First-principles data

L21 TiCu2In; PET-OMAD-S (machine-learned potential) (remark: without LO-TO splitting); highest zone-center phonon: 214 cm⁻¹
TiWCuNi (#216); PBEsol (remark: without LO-TO splitting); highest zone-center phonon: 224 cm⁻¹